tetragonal Ir₃Pt₂Al₅ (P4/mmm)
functional: PBEsol
average DOS within approximately ±0.2 eV of the Fermi level: 0.248 states/eV per atom

tetragonal Sr₂TiPtO₆ (P4/mbm)
functional: r2SCANh
remark: doubtful: it includes the strain energy of another functional's geometry
relative energy E_rel (reference: I4/m ordering): 19.29 meV per atom

rhombohedral YMn₃Al₃GaO₁₂ (R3̄), magnetic configuration: parallel
functional: HSE06
maximum spin magnetic moment on a single atom: 3.814 μB

rhombohedral Ti₃CoS₆ (R3), R3 atomic arrangement with 55% mixed pairs
functional: PET-OMat-S (machine-learned potential)
formation energy per atom: -1.13 eV atom⁻¹

tetragonal LiCd₂GaS₄ (I4̄2m)
functional: r2SCAN
conduction-band effective mass: 0.23 m₀

tetragonal TiNi₅Cu₂ (I4/mmm)
functional: r2SCAN
mean atomic volume: 11.2 Å³ per atom

tetragonal Ce₂ZnNiN (P4/mmm)
functional: MACE-MPA-0 (machine-learned potential)
formation energy per atom: -0.43 eV atom⁻¹

monoclinic NbMoCr₃C₂ (Cm), under uniaxial strain of +2% in the [001] direction
functional: r2SCAN
length of lattice vector a: 8.510 Å
cell parameter along the b axis: 2.904 Å
lattice parameter c: 6.768 Å
mass per unit volume: 8.106 g/cc
nearest-neighbor distance averaged over all atoms: 2.124 Å
shortest Cr–X distance (X in the first shell): 2.027 Å